Computed values

HfO₂ (amorphous, 6.7 surface F per nm²), bis(cyclopentadienyl)ruthenium adsorbed, 1.19 nm² surface unit cell, gas-phase pressure of 10 Pa / transition-state theory on ωB97M-V//r2SCAN+rVV10 (remark: not checked against measurements; one patch of a glass that a learned potential made; the slab has a lower form) / log10 of the equilibrium fractional coverage of the molecular (non-dissociated) precursor state at 250 °C, ignoring its reactions -2.1
TiN(111) + 1 ML O (next-layer N sites) + 1/3 ML H (on O), reaction Mo(C6H6)2 → Mo(C6H6)* + C6H6, 0.93 nm² surface unit cell, gas-phase pressure of 10 Pa / transition-state theory on rev-vdW-DF2//r2SCAN+rVV10 (remark: this method missed its lab check on sticking probabilities; a lower path may exist; a structure isn't fully relaxed) / Arrhenius activation energy for reaction from the adsorbed state (250 °C) 1.71 eV / base-10 logarithm of the unimolecular rate constant from the adsorbed state in s⁻¹ at 250 °C -3.0 / log kb (base 10, backward reaction, s⁻¹) at 250 °C 2.2 / log10 of the reaction probability at 250 °C -12.2
bare W(110) surface, reaction HfCp(OMe)3 → Hf(C5H5)(OMe)2* + OMe* (HfCp(OMe)3 = (cyclopentadienyl)trimethoxohafnium) at a full inhibitor layer of aniline (bound by aniline → C6H6N* + ½ H2; 2.7 per nm²), surface cell area 1.48 nm² / r2SCAN+rVV10 (remark: not checked against measurements; from a constrained structure, not a true saddle) / apparent barrier (transition state vs. separated reactants) 2.15 eV / surface reaction barrier starting from the adsorbed state 3.06 eV / TS energy on the inhibited surface relative to that on the uninhibited surface, each at its best site 5.46 eV
bare Ru(0001) surface, reaction RuO4 → RuO4* (between the inhibitors) at a full inhibitor layer of butanoic acid (bound by nPrCOOH → C4H7O2* + ½ H2; 6.3 per nm²), less one molecule per cell,, 1.57 nm² surface unit cell, gas-phase pressure of 10 Pa / transition-state theory on rev-vdW-DF2//r2SCAN+rVV10 (remark: not checked against measurements; from a constrained structure, not a true saddle; the adsorbed precursor is ionized, so this holds only at about one per cell; the inhibitors move aside, over an unknown barrier; the top may be a constrained point on the way into the layer; with estimated vibrations) / base-10 logarithm of the unimolecular rate constant from the adsorbed state in s⁻¹ at 250 °C 3.7
bare Cu(111) surface, reaction Ta(NtBu)(NMe2)3 → Ta(NtBu)(NMe2)2* + NMe2* (Ta(NtBu)(NMe2)3 = (tert-butylimido)tris(dimethylamido)tantalum) at a full inhibitor layer of butanethiol (bound by BuSH → C4H9S* + ½ H2; 6.1 per nm²), less one molecule per cell,, surface cell area 1.48 nm² / rev-vdW-DF2//r2SCAN+rVV10 (remark: not checked against measurements; a surface atom is drawn up, over an unknown barrier; an inhibitor lifts off the surface, over an unknown barrier; an unconfirmed saddle; includes a rearrangement of the surface; the inhibitors move aside, over an unknown barrier) / apparent barrier (transition state vs. separated reactants) 1.63 eV / surface reaction barrier starting from the adsorbed state 2.22 eV / TS energy on the inhibited surface relative to that on the uninhibited surface, each at its best site 2.39 eV
amorphous SiO₂ with 4.1×10¹⁴ OH/cm², tetrakis(dimethylamido)hafnium adsorbed on a full inhibitor layer of (dimethylamino)dimethyl(octyl)silane (bound by SiMe2(nOct)(NMe2) + H* → SiC10H23* + C2H7N; 2.8 per nm²), less one molecule per cell,, surface cell area 1.45 nm² / optB88-vdW//r2SCAN+rVV10 (remark: not checked against measurements; a better pose may have been missed; one patch of a glass that a learned potential made; the reference layer relaxed to a lower form; the slab has a lower form) / molecular E_ads, negative for exothermic adsorption -1.16 eV
non-crystalline Si₃N₄ with 4.3 surface NH₂ and 4.3 surface NH per square nanometer, reaction [C9H21NO3Si]H* + HfCl4 → [C9H21NO3Si]HfCl3* + HCl at a full inhibitor layer of (3-aminopropyl)triethoxysilane (bound by APTES → SiC9H22NO3* + H*; 1.7 per nm²), 1.16 nm² surface unit cell, gas-phase pressure of 10 Pa / transition-state theory on r2SCAN+rVV10 (remark: not checked against measurements; from a constrained structure, not a true saddle; its edge-sharing tetrahedra may be unusually reactive; one patch of a glass that a learned potential made; the products lie above the transition state; the reference layer relaxed to a lower form; the slab has a lower form; with estimated vibrations) / base-10 logarithm of the per-site net rate in s⁻¹ at 150 °C, assuming no competing reactions -7.8 / base-10 logarithm of the per-site net rate in s⁻¹ at 250 °C, assuming no competing reactions -3.6 / base-10 logarithm of the per-site net rate in s⁻¹ at 350 °C, assuming no competing reactions -0.8
Si(110), with one H on each top Si atom, reaction Si-H* + Hf(MeCp)2Me(OMe) → Si-Me* + HfH(MeCp)2(OMe) (Hf(MeCp)2Me(OMe) = methoxo(methyl)bis(methylcyclopentadienyl)hafnium), 1.25 nm² cell / rev-vdW-DF2//r2SCAN+rVV10 (remark: r2SCAN+rVV10 missed its lab check on barriers) / surface reaction barrier starting from the adsorbed state 2.02 eV / apparent barrier (transition state vs. separated reactants) 1.45 eV
amorphous Al₂O₃ with 7.2×10¹⁴ OH/cm², Mo(CO)6 adsorbed on a full inhibitor layer of octylphosphonic acid (bound by OctPO3H2 → OctPO3H2*; 4.5 per nm²), surface cell area 1.11 nm² / r2SCAN+rVV10 (remark: one patch of a glass that a learned potential made; the reference layer relaxed to a lower form; the slab has a lower form) / d(O_mol···H_inh), shortest 2.50 angstrom / vertical distance of the precursor's Mo above the undisturbed layer's highest heavy atom 1.5 angstrom / net molecular charge in the adsorbed state (Bader partitioning) -0.03 e